Within optB88-vdW, the (110) surface of cadmium(II) oxide (CdO) (F-43m, no. 216) (t_film = 10.9 Å) is found to have an ionization energy of 5.95 eV. PtPdSi2 (Pmc21, no. 26) was studied in GGA-PBE, where its E_form equals -0.60 eV per atom. Within r²SCAN, Mg3ZnSe2S2 (Cm, no. 8) is found to have an average distance from Se to its 4 nearest neighbors of 2.523 angstrom and an average distance from S to its 4 nearest neighbors of 2.442 angstrom. Within DFT-LDA, CaZrO3 (P3m1) is found to have an E_form of -3.62 eV per atom. As measured, CaZrO3 (perovskite, Pnma) has a formation enthalpy of -1766.9 kJ/mol (298.15 K). Within GGA-PBEsol, AlNi (P4/mmm, no. 123) is found to have a DOS within ~0.4 eV of EF of 0.435 states/eV per atom, a Drude plasma energy ħω_p averaged over directions of 7.222 eV, an ab-plane unscreened plasma frequency of 7.277 eV, a bare c-axis plasma frequency ωp,c of 7.112 eV, a ρ × λ (directional average) of 7.257 10⁻¹⁶ Ω m² and a basal-plane ρλ of 7.233 10⁻¹⁶ Ω m². The (110) surface of B2 cesium chloride (t_film = 11.5 Å) was studied in GGA-PBEsol, where its extent of the slab's atomic coordinates along the surface normal equals 8.525 angstrom and its shortest nearest-neighbor distance equals 3.460 angstrom. Within PBE+D3(BJ), a nanosheet of tungsten trisulphide (WS3) (P4/ncc, no. 130) (2-layer) is found to have a calculated energy gap of 1.07 eV. Within GGA-PBEsol, BaGa4Sn (P3m1, no. 156) is found to have a mean atomic volume of 23.5 Å3/atom.